Simulation summary

PBE+U gives Na3Fe2O4 in Cmcm, #63 a volume of 14 Å³ per atom.
GLLB-SC predicts that LiBiV4O12 in P-1, #2 (under 5 GPa pressure) has a calculated band gap of 2.2 eV.
DFT (PBEsol) gives 2H-aluminium phosphide (remark: without LO-TO splitting) a highest zone-center phonon of 433 cm⁻¹.
CHGNet 0.3.0 (machine-learned potential) gives TiTa in Cmmm, #65 (+1.2% [100] uniaxial strain) an energy relative to the unstrained cell of 0.252 meV/atom and a uniaxial stress, positive in tension of 0.380 GPa.
r2SCAN meta-GGA predicts that TlTi5S8 in C2/m, #12 (-1.2% biaxial strain parallel to (001)) has a lattice constant a of 17.60 Å, a lattice constant b of 3.390 Å, a lattice constant c of 8.986 Å, a density of 4.478 g/cm³, a mean distance to the nearest neighbour of 2.479 Å and a shortest distance from S to its first shell of neighbours of 2.382 Å.
DFT (PBEsol) predicts that Ga3B3N5As in Cm, #8 has a volume of 11 Å³ per atom.
DFT-LDA predicts that MgZn4O5 in I-4m2 (-4.5% biaxial strain in the (100) plane, other dimensions held) has an electron effective mass of 0.19 electron masses.
r2SCAN meta-GGA predicts that ordered Ta0.5Nb0.5Si2 in P2, #3 (+2.25% shear, axes [001] and [100]) has a mean distance to the nearest neighbour of 2.563 Å, a shortest distance from Si to its first shell of neighbours of 2.535 Å and a longest distance from Si to its first shell of neighbours of 3.386 Å.
DFT (PBE) predicts that LuAl3O6 in R3, #146 has a density of 5.951 g/cm³, a mean distance to the nearest neighbour of 1.915 Å and a lattice constant a of 5.040 Å.
DFT (PBE) predicts that moissanite-6H (silicon carbide) (starting from P63mc structure 1) (remark: doubtful: it includes the strain energy of another functional's geometry) has an energy relative to the Imm2 structure of -677.3 meV/atom.
DFT (PBE) predicts that ordered Ga0.5Al0.5 in R-3m, #166 has a density of 4.610 g/cm³, a mean distance to the nearest neighbour of 2.882 Å, a lattice constant a of 2.938 Å, a lattice constant c of 13.98 Å and a mean distance from the Ga site to its 12 nearest neighbours of 2.910 Å.
GLLB-SC gives MgPb3O4 in I4mm, #107 (+1.5% biaxial strain parallel to (001)) an electron effective mass of 0.49 electron masses.
DFT (PBE) gives Be12Zr in I4/mmm, #139 a volume of 9 Å³ per atom.
r2SCAN meta-GGA gives Sr2BiTaO6 in P4/mmm, #123 a formation energy of -2.5 eV per atom.
DFT (PBEsol) gives Sr2HfTiO6 in Amm2 a longest distance from Sr to its first shell of neighbours of 3.092 Å.
DFT (PBE) predicts that MgZn2O3 in P-3m1, #164 (under 6 GPa pressure) (remark: without LO-TO splitting) has a highest zone-center phonon of 566 cm⁻¹.
DFT (PBEsol) gives Au2In3Sb in R3m, #160 a volume of 24 Å³ per atom.
r2SCAN meta-GGA gives a 2D sheet of La2GeBr2 (under an in-plane biaxial strain of +0.8%) a calculated band gap of 0.8 eV.
Stillinger-Weber (force field) predicts that Hg6SSe5 in P3m1, #156 (remark: without LO-TO splitting) has a highest zone-center phonon of 334 cm⁻¹.
DFT (PBEsol) gives Ca3FeN3 in P63/m, #176 a lattice constant a of 7.107 Å, a lattice constant c of 4.931 Å, a density of 3.358 g/cm³, a mean distance to the nearest neighbour of 2.045 Å, a shortest distance from Ca to its first shell of neighbours of 2.442 Å and a longest distance from Ca to its first shell of neighbours of 2.593 Å.
DFT (PBE) predicts that TiNbGe4 in F222, #22 has a volume of 17 Å³ per atom.
HSE06 hybrid DFT predicts that a sheet of Ga2SeS (+2% uniaxial strain along a shortest lattice vector) (remark: doubtful) has an electron affinity of 3.6 eV.
In experiments on unstrained ZnS (phase not stated), the hole mass is 0.58 m_e. DFT (PBEsol) predicts that zinc sulphide in P63mc, #186 (+4.5% biaxial strain parallel to (0001)) has a hole mass (harmonic mean over directions) of 0.388 m_e, an energy relative to the unstrained cell of 34.48 meV/atom and a mean in-plane stress, positive in tension of 6.290 GPa.
DFT-LDA predicts that half-Heusler ScPdSb has an elastic constant C44 of 62.85 GPa, a Poisson's ratio (Hill average) of 0.306, a longitudinal speed of sound in a polycrystal of 5.067 km/s, a transverse speed of sound in a polycrystal of 2.680 km/s and an elastic Debye temperature of 327.1 K.